r²SCAN ΔSCF gives a Ga atom (with a share of the trapped electrons; neighbours O at 1.86, 1.89 and 1.96 Å; nearest metal In at 2.74 Å; 2.82 Å from the defect) at interstitial H (charge -1; as a hydroxyl; nearest metals Ga at 2.5 Å, Ga at 2.7 Å, In at 2.7 Å, Zn at 2.7 Å and Ga at 2.8 Å) in glassy InGaZnO4 (remark: not checked against measurements; a learned potential made the glass; it may ionize in a larger cell; metals trap two of the electrons, and in HSE06 such forms are almost never as stable as charge +1; includes a lasting rearrangement of the glass; without the cell's charged background, about 0.2 eV higher per unit of positive charge) a Ga 2p XPS binding energy shift vs. the mean over Ga atoms in the defect-free film of -0.68 eV.